Calculated properties

Q: What does PBEsol give for GaGeSb<sub>2</sub> in R-3m, rhombohedral (remark: without LO-TO splitting)?
A: The highest-frequency Γ mode without LO–TO splitting is 145 cm^-1.

Q: What does Hartree-Fock give for CdMgSe<sub>4</sub>SnZn in I-4, tetragonal (remark: without LO-TO splitting)?
A: The highest-frequency Γ mode without LO–TO splitting is 247 cm^-1.

Task: estimate the LDA result for CdZrNi2 in P4/mmm.
Answer: average volume per atom 15 A^3/atom

Q: What does PBEsol give for PdPt<sub>2</sub>Sc<sub>2</sub>Zr in C2/c, monoclinic (+2% biaxial strain in (001), no Poisson relaxation)?
A: The DOS within ~0.4 eV of E<sub>F</sub> is 0.542 states/eV per atom, the E<sub>strain</sub> is 14.43 meV per atom and the average in-plane stress (σ<sub>xx</sub> + σ<sub>yy</sub>)/2 (tensile > 0) is 5.986 GPa.

Q: What does PBEsol give for CdCl<sub>6</sub>CsTl in P312, trigonal (remark: without LO-TO splitting)?
A: The highest-frequency Γ mode without LO–TO splitting is 242 cm^-1.

Q: What does PBEsol give for GeSiWZr in Pmm2, orthorhombic?
A: The lowest ω<sub>opt</sub>(Γ) (< 0 if imaginary) is 50.40 cm^-1.

Task: estimate the TPSS result for Ag<sub>2</sub>CaIn in Fm-3m, cubic.
Answer: E<sub>form</sub> -0.3 eV per atom

Task: estimate the HSE06 result for Ag<sub>2</sub>GeS<sub>2</sub>Te in Cmc2<sub>1</sub>, orthorhombic ([010], [001] shear strain component = +3%) (remark: without LO-TO splitting).
Answer: highest-frequency Γ mode without LO–TO splitting 407 cm^-1